First-principles data

Crystal, Case, Functional, Remark, min E_seg vs. substitutional solute in bulk Mo (E_seg < 0: segregation favored) [eV]
Al at the Σ13 (431)[-111] symmetric tilt grain boundary in bcc Mo, one solute atom per 1.01 nm², r2SCAN meta-GGA, this method missed its lab check, -0.15
Nb at the coincidence interface of Mo(110) with Ru(0001), "one solute atom per 1.05 nm², matched at 15:16 surface cells, rotated by 24.7°, Ru strained by 3% and 0.9%", DFT (PBEsol), "not checked against measurements; an idealized interface, with no sites tried inside the Ru", -0.11